## silicon (100) surface (2×1) whose dimers each carry one hydrogen atom and one OH group, with all the groups on the same side of the row, Si atom (in Cl2HSi; bonded to H and 2 Cl, and to O of the surface) of reacted SiHCl3 (split into Cl2H2OSi (with OH from the slab, with no bond to the surface) and Cl (on Si)), coverage 0.85 per nm²
r2SCAN ΔSCF on r2SCAN+rVV10 geometries results
remark: its lab check passed, but had no case like this; other products may be lower
silicon 2p3/2 ionisation energy referred to the adsorbate-free surface's vacuum level after calibration against a single measured line: 107.38 eV
Si 2p3/2 relative binding energy (substrate line set to zero): 3.81 eV
Si 2p3/2 initial-state shift vs. the substrate line: 1.55 eV
final-state term of ΔE_B(Si 2p3/2) relative to the substrate peak: 2.26 eV

## α-cristobalite SiO₂(101) with 4.9 Q³ silanols/nm², Si atom (in H2ISi; bonded to 2 H and I, and to O of the surface) of the adsorbed product of the step O-H* + SiH2I2 → O-SiH2I* + HI, coverage 0.61 per nm²
r2SCAN ΔSCF on r2SCAN+rVV10 geometries results
remark: its lab check passed, but had no case like this; the product may have lower forms
silicon 2p3/2 ionisation energy referred to the adsorbate-free surface's vacuum level after calibration against a single measured line: 107.84 eV
Si 2p3/2 relative binding energy (substrate line set to zero): -0.81 eV
Si 2p3/2 initial-state shift vs. the substrate line: -0.42 eV
final-state term of ΔE_B(Si 2p3/2) relative to the substrate peak: -0.39 eV

## bare CoSi2(111), ending in a Si-Co-Si trilayer, surface Si atom (bonded to 3 Co, and to N of the adsorbate; 0.2 Å above the adsorbate-free surface's top heavy atom) beside intact adsorbed NH, coverage 0.91 per nm²
r2SCAN ΔSCF on r2SCAN+rVV10 geometries results
remark: its lab check passed, but had no case like this; a bond of the surface opens
Si 2p3/2 core-electron binding energy (CEBE) from E_F on a scale anchored to one measured line: 99.48 eV
Si 2p3/2 relative binding energy (substrate line set to zero): 0.09 eV
Si 2p3/2 initial-state shift vs. the substrate line: 0.29 eV
final-state term of ΔE_B(Si 2p3/2) relative to the substrate peak: -0.20 eV

## clean (010) face of orthorhombic NiSi (Pnma, shortest axis b), surface Si atom (bonded to 4 Ni and Si, and to F of the adsorbate; 0.1 Å above the adsorbate-free surface's top heavy atom) beside reacted BF3 (split into BF2 (on Si) and F (on Si)), coverage 0.89 per nm²
PBEsol ΔSCF on r2SCAN+rVV10 geometries results
remark: its lab check passed, but had no case like this; the thin slab distorts; the surface is metastable, as it has a lower form; other products may be lower
Si 2p3/2 core-electron binding energy (CEBE) from E_F on a scale anchored to one measured line: 100.17 eV
Si 2p3/2 relative binding energy (substrate line set to zero): 0.41 eV